Simulation summary

HSE06 run on Bi2Al4O9 in Pbam, substitutional germanium impurity at the bismuth site, site fraction 1/4 finished: substitution energy = 0.4 eV
r²SCAN run on AgCu2GaS4 in I-42m, Cl substituting for S, 1 in 16 finished: substitution energy = -0.8 eV
r²SCAN+SOC run on fluorite-type platinum dialuminide in Fm-3m, substitutional molybdenum impurity at the platinum site, site fraction 1/16 finished: substitution energy = 4.7 eV
PET-OMAD-S (machine-learned potential) run on ZrCu4Al8 in C2/m, substitutional zinc impurity at the aluminum site (12-fold site), site fraction 1/16 finished: substitution energy = -0.3 eV
PET-OMat-S+D3(BJ) (machine-learned potential) run on KNaCuAs in P21/m, substitutional zinc impurity at the copper site, site fraction 1/8 finished: substitution energy = 0.2 eV
PET-OMAD-S (machine-learned potential) run on TiMo3Se4Te4 in P3m1, Bi substituting for Se (site 2 of 4), 1 in 12 (remark: doubtful: it includes the strain energy of another functional's geometry) finished: substitution energy = 1.9 eV
r²SCAN run on Pb6Se5 in C2/m, substitutional indium impurity at the lead site (site 2 of 2), site fraction 1/18 (remark: doubtful: the cells may differ in a second way, such as a distortion that only some of them made, so their differences needn't come from the stated change) finished: substitution energy = 0.1 eV
r²SCAN run on Ti3VC2P2 in P3m1, substitutional niobium impurity at the vanadium site, site fraction 1/4 finished: substitution energy = -0.1 eV
r²SCAN run on calcium iridate in P6322, substitutional vanadium impurity at the iridium site, site fraction 1/6 (remark: doubtful) finished: substitution energy = -6.0 eV
TM run on Sr2Ca6Ir in Fm-3m, substitutional platinum impurity at the iridium site, site fraction 1/4 (remark: doubtful: it includes the strain energy of another functional's geometry) finished: substitution energy = -1.2 eV
optPBE-vdW run on Sr2NiCuSb2 in P-6m2, substitutional aluminum impurity at the nickel site, site fraction 1/4 (remark: doubtful: it includes the strain energy of another functional's geometry) finished: substitution energy = 0.0 eV
r²SCAN run on YSc5AlN7 in Cm, P substituting for N (site 2 of 7), 1 in 14 finished: substitution energy = 2.2 eV
PBEsol run on MgCd2Zn4S7 in Cm, substitutional chlorine impurity at the sulfur site (site 6 of 7), site fraction 1/14 finished: substitution energy = 1.1 eV
PET-OMat-S (machine-learned potential) run on Sr3Pt7Zn2 in C2/m, In substituting for Zn, 1 in 6 finished: substitution energy = 0.4 eV
WC run on GaBAs2 in P3m1, substitutional zinc impurity at the gallium site, site fraction 1/9 (remark: doubtful: it includes the strain energy of another functional's geometry) finished: substitution energy = 0.1 eV
r²SCAN+rVV10 run on CaTl2O4 in Cmcm, substitutional germanium impurity at the thallium site, site fraction 1/12 finished: substitution energy = -2.3 eV